hexagonal TiPdAs in P-62m by r²SCAN+rVV10 -> atomic volume 15.7 A^3/atom
cubic Cs2PbMnF6 in Fm-3m by r²SCANh -> enthalpy of formation -2.90 eV atom⁻¹
tetragonal Ba2TaMoO6 in P4/mmm by r2SCAN meta-GGA -> enthalpy of formation -2.98 eV atom⁻¹
cubic Fe2ZrAl in Fm-3m, double counting: fixed, kelvin: 600 by PBEsol+DMFT at 600 K with a fixed double counting -> magnetic-ion character at the poorer band edge in DMFT, set to 0 if gapless or if a wide band determines the gap 0.0 %
orthorhombic HfOsB in Pmma by r2SCAN meta-GGA -> atomic volume 13.1 A^3/atom
orthorhombic NaGeO(PO4) in Pna21 by r2SCAN meta-GGA -> clamped-ion permittivity ε∞ computed with the r2SCAN functional 2.70
tetragonal AgSiBO4 in I-4 by r2SCAN meta-GGA -> atomic volume 11.2 A^3/atom
Ca5SiAs2 in Cmcm by r2SCAN meta-GGA -> theoretical density 2.91 g cm⁻³, energy above the lowest-energy combination of other phases 10 meV/atom, energy of cohesion 3.66 eV atom⁻¹, N(EF) 0.04 per eV per atom